Calculated properties

the gas-phase dissociative electron attachment e⁻ + ZrCl3(OSiMe3) → ZrCl2(OSiMe3)⁻ + Cl | r2SCAN-D4//ωB97X-D3(BJ) (remark: not checked against measurements) | thermochemical threshold energy at 0 K 4.22 eV
lone vanadium atom on a free-standing one-layer InSe membrane with one missing Se atom in the top face | RPBE on r2SCAN+rVV10 geometries (remark: not checked against measurements; a trap on the path costs more to leave; from below, a trap on the path costs more to leave; leaving the opening costs more) | barrier to pass through the sheet from where it lands (from above) 0.50 eV | barrier to pass through the sheet from where it lands (from below) 0.44 eV